{"formula": "Sr10N5Br4Cl", "sg": "R-3m", "xc": "DFT-r2SCAN", "first-neighbor distance r(Sr–N) [Å]": 2.63, "first-neighbor distance r(Sr–Cl) [Å]": 3.13, "first-neighbor distance r(Sr–Br) [Å]": 3.25}
{"formula": "Fe3Ni6Ir", "sg": "No. 11", "xc": "DFT-r2SCAN", "first-neighbor distance r(Fe–Ni) [Å]": 2.44, "smallest nickel–nickel separation d_min [Å]": 2.49, "first-neighbor distance r(Ni–Ir) [Å]": 2.52}